Computed values

Task: estimate the transition-state theory on optB88-vdW//r2SCAN+rVV10 result for the reaction Ru(tmm)(CO)3 → Ru(tmm)(CO)2* + CO* (Ru(tmm)(CO)3 = tricarbonyl(trimethylenemethane)ruthenium) at a full inhibitor layer of benzenethiol (bound by PhSH → C6H5S* + ½ H2; 2.8 per nm²), less one molecule per cell, on clean TiN(100) (1.78 nm² cell, gas at 10 Pa) (remark: not checked against measurements; a spectator ligand has slipped on or left its metal; an unconfirmed saddle; with estimated vibrations).
Answer: decadic logarithm of the reverse reaction rate constant, k in s⁻¹, at 250 °C -0.4

Task: estimate the transition-state theory on rev-vdW-DF2//r2SCAN+rVV10 result for the reaction Mo(C6H6)2 → C12H11Mo* + H* (by C-H scission) at a full inhibitor layer of (dimethylamino)trimethylsilane (bound by SiMe3(NMe2) → SiC5H14N* + ½ H2; 2.0 per nm²) on bare W(110) (1.48 nm² cell, gas at 10 Pa) (remark: not checked against measurements; no path to this product was searched; the inhibitors move aside, over an unknown barrier; with estimated vibrations).
Answer: decadic logarithm of the reverse reaction rate constant, k in s⁻¹, at 250 °C -13.9

Task: estimate the transition-state theory on optB88-vdW//r2SCAN+rVV10 result for the reaction Hf(NMe2)4 → C8H23HfN4* + H* (by C-H scission; Hf(NMe2)4 = tetrakis(dimethylamido)hafnium) at a full inhibitor layer of ethanethiol (bound by EtSH → C2H5S* + ½ H2; 6.3 per nm²) on clean ruthenium (0001) surface (1.57 nm² cell, gas at 10 Pa) (remark: not checked against measurements; a product has no bond to the surface, and might desorb; with estimated vibrations).
Answer: decadic logarithm of the reverse reaction rate constant, k in s⁻¹, at 250 °C -0.6

Task: estimate the transition-state theory on rev-vdW-DF2//r2SCAN+rVV10 result for the reaction [C2F3O2]* + HfCl4 → Cl* + [C2F3O2]HfCl3* at a full inhibitor layer of CF3COOH (bound by CF3COOH → C2O2F3* + ½ H2; 6.1 per nm²) on clean copper (111) surface (1.48 nm² cell, gas at 10 Pa) (remark: not checked against measurements; a chelated product may be lower; from a constrained structure, not a true saddle; the top may be a constrained point on the way into the layer; with estimated vibrations).
Answer: decadic logarithm of the reverse reaction rate constant, k in s⁻¹, at 250 °C -3.2